Computed values

At the harmonic transition-state theory on r²SCAN+rVV10//rev-vdW-DF2 level, the reaction Ni(dmap)* → Ni* + dmap* on Ni/Si-terminated NiSi(111) precovered with 10.4 O per nm² (1.16 nm² cell, dmap: 1-dimethylamino-2-propoxide) (remark: the same calculation in rev-vdW-DF2 missed its lab check on clean surfaces' barriers; the surface itself rearranges; the layer rearranges into a lower form than its reference; an adsorbed atom has sunk below the surface; the layer has a lower arrangement that the search missed; the search may have missed a lower arrangement of the layer; may include a further rebuilding of the surface; only an estimate, as no saddle converged; may be too fast, as any rise to the separated fragments isn't counted) shows a log10 of the backward rate constant in s⁻¹ (300 °C, per site at unit coverages) of -0.9.
According to r²SCAN on HSE06 geometries, a C–F defect pair (C_Si–F_C) in 4H-SiC (4H polytype, charge +2, spin 1/2, on the hexagonal site of Si and the quasi-cubic site of C, about Cs symmetry, nucleus: Si with 4 C at 1.88 to 1.93 Å, 3.03 Å from the atom with the most spin, mean of 2 alike) (remark: the isotropic part lacks core polarization) has an isotropic ²⁹Si hyperfine coupling a of -31.8 MHz and an axial ²⁹Si hyperfine coupling b (A∥ = a + 2b) of -1.80 MHz.
According to transition-state theory on r²SCAN+rVV10, the reaction O-SiH3* + AcOH → O-SiH2(OAc)* + H2 (co-reactant's ligand exchange; following O-H* + SiH3(NiPr2) → O-SiH3* + HNiPr2; the grafted Si is bonded to one O of the surface) on (101) face of α-cristobalite (SiO₂) bearing 4.9 single silanols (≡Si–OH) per square nanometre (1.63 nm² cell) (remark: this method missed its lab check on barriers) has a log10 of the rate of crossing the barrier in s⁻¹ (from the gas at 1 Torr, per free site, 100 °C) of -2.5, a log10 of the rate of crossing the barrier in s⁻¹ (from the gas at 1 Torr, per free site, 200 °C) of -2.1, a log10 of the rate of crossing the barrier in s⁻¹ (from the gas at 1 Torr, per free site, 300 °C) of -1.8, a log10 of the rate of crossing the barrier in s⁻¹ (from the gas at 1 Torr, per free site, 400 °C) of -1.6, a log10 of the rate constant of crossing the barrier in s⁻¹ (from the adsorbed state, 100 °C) of -1.6 and a log10 of the rate constant of crossing the barrier in s⁻¹ (from the adsorbed state, 200 °C) of 1.1.
At the rev-vdW-DF2 level, the sublimation Nb2(C3H9NSi)2(NMe2)6(s) → Nb2(C3H9NSi)2(NMe2)6(g) (C3H9NSi has SMILES C[Si](C)(C)[N-2]) (molecular crystal, space group P-1, 6 formula units per primitive cell, hypothetical packing copied from the Ta analogue) (remark: this method missed its lab check on differences between like compounds; this functional's sublimation energies depend on the pseudopotentials) shows a static sublimation energy (no vibrations) of 137.6 kJ/mol, a sublimation enthalpy at 298 K (estimated as the static energy minus 2RT) of 132.7 kJ/mol, an energy to separate the crystal into unrelaxed molecules of 141.6 kJ/mol and an energy change of a free molecule on relaxing from its shape in the crystal of -3.9 kJ/mol.
At the TASK on r²SCAN geometries level, Si3Ge (P-4m2) with In on 0.521% of the Si sites (1.9×10²⁰ cm⁻³) (ordered alloy, periodic array of neutral dopants, site beside 2 Si and 2 Ge, at the undoped r2SCAN lattice, site symmetry mm2, no spin-orbit coupling) (remark: not checked against measurements; another form is close in energy, and other methods may prefer it) shows a spectral weight kept by the unfolded band (at the Fermi surface) of 64 %, a share of the band on In (at the Fermi surface) of 5.1 % and a share of the band on the replaced atom before doping (at the Fermi surface) of 0.3 %.
At the PBEsol on HSE06 geometries level, a Sr–H defect pair (Sr_La–Hᵢ) in hexagonal La₂O₃ (charge -1, spin 1/2, about Cs symmetry, nucleus: La with 7 O at 2.32 to 2.77 Å, 4.78 Å from the atom with the most spin, mean of 2 alike) (remark: this charge is never the stable one) shows a net spin on the atom (in its Voronoi cell) of 0.006 electrons.
At the r²SCAN+rVV10 level, the reaction Si(SiH3)4(g) → Si(SiH3)3* + SiH3* (dissociative adsorption) at the two atoms of one dimer (bare Ge and bare Ge) on otherwise H-covered Ge(001)-2×1 (2.56 nm² cell) shows a length of the new Si-Ge bond in the product (shorter of two) of 2.39 Å and a length of the new Si-Ge bond in the product (longer of two) of 2.39 Å.
According to PW6B95-D3(BJ)//ωB97X-D3(BJ), the gas-phase ligand exchange IrCl3 + Al(C2H5)3 → Ir(C2H5)Cl2 + Al(C2H5)2Cl (remark: not checked against measurements; a species has a lower, rearranged form; strong spin-orbit coupling is left out) has a reaction enthalpy at 298 K of -186.5 kJ/mol.
At the HISS level, an O vacancy with added H near the interface of orthorhombic HfO2(100) on amorphous SiO2 (0.7 Å into the orthorhombic HfO2 from interface 1) (remark: one site in one model; the passivant doesn't stay bonded at the defect; the defect moves or rebonds away from this site; its depth differs with its charge; the same calculation in HSE06 missed its lab check) shows a transition level above valence band of orthorhombic HfO2 (+3/+1) of 4.39 eV.
At the HSE06 hybrid DFT level, an Al–N defect pair (Al_Si–N_O) in orthorhombic Si₂N₂O [No. 36] (in its lowest form at each charge) (remark: the pair may not be bound; not checked against measurements) shows a transition level above valence band (-1/-2) of 3.51 eV, a pressure coefficient of the transition level's height above the valence band (-1/-2) of 2 meV/GPa and a pressure coefficient of the transition level's depth below the conduction band (-1/-2) of 56 meV/GPa.
According to r²SCAN ΔSCF, an In atom (neighbours O at 2.02, 2.08, 2.18 and 2.49 Å; H at 1.78 Å; nearest metal In at 3.12 Å; 1.78 Å from the defect) at interstitial H (charge -1; as H on metal; nearest metals In at 1.8 Å, In at 2.0 Å, Ga at 2.8 Å, Ga at 2.8 Å and In at 3.2 Å) in amorphous In-Ga oxide (In:Ga = 1:5) (remark: not checked against measurements; a learned potential made the glass; usually not the lowest form at this charge; includes a lasting rearrangement of the glass; without the cell's charged background, about 0.2 eV higher per unit of positive charge) has a core-level In 3d binding-energy shift (relative to its element's mean in the defect-free film) of 0.03 eV.
According to HSE06 on r²SCAN geometries, a Ga atom (neighbours O at 1.85, 1.86 and 1.94 Å; H at 1.49 Å; nearest metal Ga at 2.91 Å; 1.49 Å from the defect) at interstitial H (charge -1; as H on metal; nearest metals Ga at 1.5 Å, Ga at 2.5 Å, Ga at 2.8 Å, Ga at 3.2 Å and Ga at 3.4 Å) in Ga₂O₃ with an amorphous structure (remark: such values missed their lab check; a learned potential made the glass; usually not the lowest form at this charge) has a quadrupole coupling C_Q of ⁷¹Ga of -47.4 MHz and a field-gradient asymmetry η of 0.10.